Simulation summary

formula & space group & system & method & remark & result \\
\hline
perovskite-phase KTaO$_{3}$ & - & (110) film at +2% biaxial strain, space group Cmm2 & PBEsol & not checked against measurements & wavenumber of the lowest-lying optic mode at the Brillouin-zone centre (20-atom cell, no LO–TO splitting) 58 cm-1; highest optic-mode wavenumber at the Brillouin-zone centre (cell of 20 atoms, LO–TO splitting omitted) 892 cm-1 \\
Ge_2O≡Ge dangling bond near the Ge(001)/HfO$_{2}$ interface & - & 0.4 Å into the Ge from interface 2, the lower (001) face of Ge against HfO2, total charge 0, reaction: Ge-H + H2O → Ge-OH + H2 & RPBE & one path at one site in one model; an end point may not be fully relaxed; may include a change elsewhere in the stack; the path dips below its start; not checked against measurements & energy of the initial state with respect to a lone neutral passivated site and a free H$_{2}$O molecule 0.97 eV \\
amorphous indium gallium zinc oxide with an atomic ratio of In:Ga:Zn = 2:1:3 & - & Ga atom (bonded to 4 O; to 5 O without the defect; 2.28 Å from the defect) at an O vacancy (charge +2; the missing O was bonded to 1 In, 1 Ga and 2 Zn; nearest metals Zn at 2.2 Å, Ga at 2.3 Å, Zn at 2.4 Å, In at 2.6 Å and Zn at 3.4 Å) & r2SCAN & not checked against measurements; a learned potential made the glass; without the cell's charged background, about 0.2 eV higher per unit of positive charge; with the core hole its sign may differ & Ga 1s binding energy shift without final-state effects, relative to the Ga average in the defect-free film 0.30 eV; defect-induced initial-state shift in the Ga 1s binding energy of the same atom 0.41 eV \\
the aqueous equilibrium [Fe(C5H7O2)(H2O)4]⁺ ⇌ [Fe(C5H7O2)(OH)(H2O)2] + H2O + H⁺ & - & ligand, in any protonation state: acetylacetonate & LC-ωPBE-D3(BJ)/SMD//B3LYP-D4 with no outer waters and a literature proton hydration energy & the same calculation in ωB97M-V/SMD missed its lab check; the method's mean absolute error on like measurements is 4.1 log units & pK_a at 25 °C 11.5 \\
amorphous GeSe & - & reaction Ge-Ge + CH3OH → Ge-OCH3 + H-Ge of one molecule with one Ge-Ge bond, at one 2.55 Å bond picked for a low transition state, with the attacked Ge bonded to 1 Se and 3 Ge, and the leaving Ge to 3 Se and 1 Ge at angles of 110°, 110° and 127° to the bond & r2SCAN on r2SCAN+rVV10 geometries & barely checked against measurements; a learned potential made the glass; other bonds change too; probably about 0.2 eV too low, to judge by coupled cluster on molecules; the highest of 2 saddles; a higher saddle may lie on the way & barrier height ΔE‡ relative to the infinitely separated molecule and glass 1.62 eV; activation barrier ΔE‡ referenced to the molecule's most stable precursor state at the bond 0.63 eV \\
substitutional Ni at the Si site 3.8 Å below the Co/Si-terminated CoSi$_{2}$(110) surface & - & - & r2SCAN+rVV10 on rescaled rev-vdW-DF2 geometries & the same calculation in rev-vdW-DF2 missed its lab check on pure metals & substitutional incorporation energy of Ni from its ferromagnetic elemental solid, with the displaced Si placed in solid Si 1.21 eV \\
PtAl$_{2}$ & Fm-3m, #225 & isolated 0.63 nm thick (110) slab, 3 atomic layers & RPBE on rescaled r2SCAN geometries & not checked against measurements & energy per atom relative to the bulk crystal at 0 K 0.432 eV/atom; excess energy normalized by the nominal surface area at 0 K 1.23 J/m² \\
amorphous Ga-Zn oxide (Ga:Zn = 5:1) & - & Ga atom (bonded to 4 O at 1.81 to 1.88 Å) (the 4th highest in coupling of 4 such), defect-free, quenched sample 6 & r2SCAN & such values missed their lab check; a learned potential made the glass & C_Q (e²qQ/h) of ⁷¹Ga -12.3 MHz; quadrupolar asymmetry 0.82 \\
α-cristobalite SiO2(101) with 4.9 single silanols per nm² & - & O atom (in C6H18N3O3Zr; bonded to O and C; accepting an H bond from O) of the adsorbed product of the step O-Zr(NMe2)3* + O3 → O-Zr(NMe2)2(NMeCH2-OOOH)* (earlier: Zr(NMe2)4 binds at O-H and loses NMe2 as HNMe2), coverage 0.61 per nm² & HSE06 ΔSCF on r2SCAN+rVV10 geometries & not checked against measurements; the product may have lower forms; less sure, as electrons probably drifted into a level that the hole pulls down & ΔBE(O 1s) vs. O bonded to O in O$_{3}$(g) -2.73 eV \\
ZrC & Fm-3m, #225 & in tension along [111], other stresses relaxed & r2SCAN & - & d(Zr–C) of the most stretched bond at tensile strain ε = 12.5% 2.430 Å; d(Zr–C) of the most stretched bond at tensile strain ε = 15% 2.448 Å \\
ZrSe$_{2}$-supported ZrSSe layer (S-Zr-Se bottom to top) under the AbC AbC → AbC BcA sliding transition & - & sites lettered from the bottom, anions in capitals, strained to a common lattice & rev-vdW-DF2 & not checked against measurements; sensitive to the choice of valence shells & AbC AbC-stacked interlayer binding energy 19.77 meV Å⁻²; barrier for layer sliding away from the AbC AbC registry 34.79 meV per unit cell; areal energy barrier to sliding, leaving the AbC AbC stacking configuration 2.873 meV Å⁻²; interlayer slip barrier from AbC BcA stacking 2.25 meV per unit cell; peak shear stress τ$_{max}$, sliding from the AbC AbC stacking 499 MPa \\
(001)-(2×1) surface of Ge, clean away from the reaction site & - & reaction Si2H5* → SiH(SiH3)* + H* (decomposition of an adsorbed fragment; the group's H moves to a surface Ge atom that is bonded to its site, and its Si atom bonds to a surface Ge atom that is bonded to its site) at neighbouring atoms of two dimers in one row (Ge-Si2H5 and Ge-H), 2.56 nm² cell & r2SCAN+rVV10 & a state with two lone dangling bonds may have a lower, spin-polarized form & zero-point vibrational energy (ZPVE) correction to the reaction energy 0.00 eV \\